hexagonal Mg3Y3CuZn2 (P-62m) by DFT-PBEsol (remark: without LO-TO splitting) => highest Γ-point phonon frequency 262 cm^-1
monoclinic CdHgZn3Te5 (Cm) by PET-OMAD-S (machine-learned potential) (remark: without LO-TO splitting) => highest Γ-point phonon frequency 184 cm^-1
ZrCo2Ni4 (I4/mmm) by EAM (force field) (remark: without LO-TO splitting) => highest Γ-point phonon frequency 402 cm^-1
cubic MgNbCo2 (Fm-3m) by DFT-PBEsol (remark: without LO-TO splitting) => highest Γ-point phonon frequency 346 cm^-1